First-principles data

Mo(100) with one top-layer Mo atom replaced by In / rev-vdW-DF2 / In height above the topmost atoms of the clean surface 0.50 Å / deviation of the indium atom from the regular lattice position 0.54 Å / distance between In and the closest Mo atom 2.97 Å / Bader charge on In -0.06 e / maximum host-atom displacement Δr_max 0.23 Å
substitutional In on one Si site 1.9 Å below the Si-terminated NbSi2(10-12) surface / rev-vdW-DF2 (remark: not fully relaxed) / In height above the topmost atoms of the clean surface -1.84 Å / deviation of the indium atom from the regular lattice position 0.07 Å / distance between In and the closest Si atom 2.67 Å / distance between In and the closest Nb atom 2.70 Å / Bader charge on In -0.07 e / maximum host-atom displacement Δr_max 0.41 Å
one indium atom incorporated on the scandium sublattice of Al3Sc at 4.9 Å below the Al/Sc-terminated (111) face / rev-vdW-DF2 / In height above the topmost atoms of the clean surface -4.79 Å / deviation of the indium atom from the regular lattice position 0.13 Å / distance between In and the closest Al atom 2.90 Å / Bader charge on In -0.39 e / maximum host-atom displacement Δr_max 0.11 Å
single In-for-Si substitution in the terminating Si plane of CoSi2(111) / rev-vdW-DF2 / In height above the topmost atoms of the clean surface 0.80 Å / deviation of the indium atom from the regular lattice position 0.80 Å / distance between In and the closest Co atom 2.64 Å / distance between In and the closest Si atom 3.15 Å / Bader charge on In 0.41 e / maximum host-atom displacement Δr_max 0.05 Å
In_Ta defect 1.2 Å beneath the Si-terminated (10-12) surface of TaSi2, In does not stay on-site when relaxed / rev-vdW-DF2 / In height above the topmost atoms of the clean surface -0.14 Å / deviation of the indium atom from the regular lattice position 1.16 Å / distance between In and the closest Si atom 2.83 Å / distance between In and the closest Ta atom 3.22 Å / Bader charge on In 0.36 e / maximum host-atom displacement Δr_max 0.85 Å
In in place of one Al atom in the top plane of the Al-terminated Al3Ti(110) surface / rev-vdW-DF2 / In height above the topmost atoms of the clean surface 0.29 Å / deviation of the indium atom from the regular lattice position 0.29 Å / distance between In and the closest Al atom 2.78 Å / distance between In and the closest Ti atom 2.99 Å / Bader charge on In -0.56 e / maximum host-atom displacement Δr_max 0.06 Å
In_Co in CoSi(100) (Co/Si-terminated, site depth 4.3 Å) / rev-vdW-DF2 / In height above the topmost atoms of the clean surface -4.28 Å / deviation of the indium atom from the regular lattice position 0.07 Å / distance between In and the closest Si atom 2.56 Å / distance between In and the closest Co atom 2.62 Å / Bader charge on In 0.36 e / maximum host-atom displacement Δr_max 0.35 Å
C54-TiSi2(111) slab with one In atom substituted at the Ti site 1.0 Å below its Si-terminated surface, shortest axis a, longest axis c, indium relaxes out of the lattice site / rev-vdW-DF2 (remark: the clean surface is partly reconstructed) / In height above the topmost atoms of the clean surface 1.30 Å / deviation of the indium atom from the regular lattice position 2.29 Å / distance between In and the closest Si atom 2.81 Å / Bader charge on In 0.33 e / maximum host-atom displacement Δr_max 0.28 Å
In in place of one Ni atom 4.0 Å below the ferromagnetic Ni(111) surface / rev-vdW-DF2 / In height above the topmost atoms of the clean surface -3.95 Å / deviation of the indium atom from the regular lattice position 0.06 Å / distance between In and the closest Ni atom 2.52 Å / Bader charge on In 0.50 e / change in the slab's magnetic moment -2.3 μB / maximum host-atom displacement Δr_max 0.16 Å
In in place of one Si atom 4.4 Å below the Si-terminated tetragonal WSi2(112) surface / rev-vdW-DF2 / In height above the topmost atoms of the clean surface -4.33 Å / deviation of the indium atom from the regular lattice position 0.09 Å / distance between In and the closest Si atom 2.67 Å / distance between In and the closest W atom 2.68 Å / Bader charge on In 0.22 e / maximum host-atom displacement Δr_max 0.24 Å
Cu(111) with one top-layer Cu atom replaced by In / rev-vdW-DF2 / In height above the topmost atoms of the clean surface 0.69 Å / deviation of the indium atom from the regular lattice position 0.69 Å / distance between In and the closest Cu atom 2.67 Å / Bader charge on In 0.32 e / maximum host-atom displacement Δr_max 0.04 Å
Rh(100) with one top-layer Rh atom replaced by In / rev-vdW-DF2 / In height above the topmost atoms of the clean surface 0.49 Å / deviation of the indium atom from the regular lattice position 0.49 Å / distance between In and the closest Rh atom 2.78 Å / Bader charge on In 0.53 e / maximum host-atom displacement Δr_max 0.05 Å
In_Mo defect 4.1 Å beneath the Si-terminated (110) surface of Mo3Si / rev-vdW-DF2 / In height above the topmost atoms of the clean surface -4.04 Å / deviation of the indium atom from the regular lattice position 0.08 Å / distance between In and the closest Mo atom 2.58 Å / distance between In and the closest Si atom 2.78 Å / Bader charge on In 0.19 e / maximum host-atom displacement Δr_max 0.17 Å
one indium atom replacing a host atom 1.9 Å beneath the (0001) face of ferromagnetic cobalt / rev-vdW-DF2 / In height above the topmost atoms of the clean surface -1.90 Å / deviation of the indium atom from the regular lattice position 0.04 Å / distance between In and the closest Co atom 2.55 Å / Bader charge on In 0.36 e / change in the slab's magnetic moment -3.0 μB / maximum host-atom displacement Δr_max 0.21 Å
single In-for-Si substitution in the terminating Si plane of NiSi2(111) / rev-vdW-DF2 / In height above the topmost atoms of the clean surface 0.65 Å / deviation of the indium atom from the regular lattice position 0.65 Å / distance between In and the closest Ni atom 2.65 Å / distance between In and the closest Si atom 3.03 Å / Bader charge on In 0.43 e / maximum host-atom displacement Δr_max 0.05 Å
In_Ni in NiSi(111) (Ni/Si-terminated, site depth 0.3 Å), b < a < c setting, In relaxes off-site / rev-vdW-DF2 (remark: metastable, as the impurity lies lower away from the site) / In height above the topmost atoms of the clean surface 1.04 Å / deviation of the indium atom from the regular lattice position 1.36 Å / distance between In and the closest Si atom 2.66 Å / distance between In and the closest Ni atom 3.02 Å / Bader charge on In 0.33 e / maximum host-atom displacement Δr_max 0.42 Å